When orthorhombic HfSnSe3 (Pnma) (temperature: 600, bands: hse06, carriers: electrons, doping: 19) is calculated with perturbation theory (r2SCAN), the electronic relative permittivity εel provided to AMSET is 9.0.